| Formula | Symmetry | System | Functional | Remark | Total spin magnetic moment of the cell [μB] | Largest local spin magnetic moment μ_spin [μB] |
|---|---|---|---|---|---|---|
| ε-FeSi | P213 | Cu substituting for Si, 1 in 16 | DFT (PBEsol) | doubtful: the moment doesn't fit the electron count, so bands are partly filled on this k-mesh | 3.202 | 0.736 |
| LuSi2NbO8 | #82 | Al_Si center (site 2 of 2), site fraction 1/8 | r2SCAN+D3(BJ) | - | 0.992 | 0.078 |
| Sb2Se2Te | #166 | Ni_Sb center, site fraction 1/26 | r2SCAN+rVV10 | doubtful: the moment doesn't fit the electron count, so bands are partly filled on this k-mesh | 2.038 | 1.306 |
| BaBr2 | P31m | neutral H interstitial, 27-atom cell | PBEsol+D3 | - | 1 | 0.179 |
| Y3GaS6 | #36 | Pb_Ga center, site fraction 1/4 | r2SCAN+rVV10 | - | 1 | 0.258 |
| lithium titanium pyrophosphate | #4 | neutral V_O center (site 6 of 7), supercell size: 44 atoms | DFT (r2SCAN) | - | 4 | 0.773 |
| LiNbO3-type magnesium titanate | - | Mn_Ti center, doped with 25% manganese | AM05+U | - | 3 | 3.007 |
| CdI2-type hafnium diselenide | - | Ru_Hf center, doped with 11.1% ruthenium | r2SCAN+rVV10 | doubtful: the moment doesn't fit the electron count, so bands are partly filled on this k-mesh | 1.854 | 1.190 |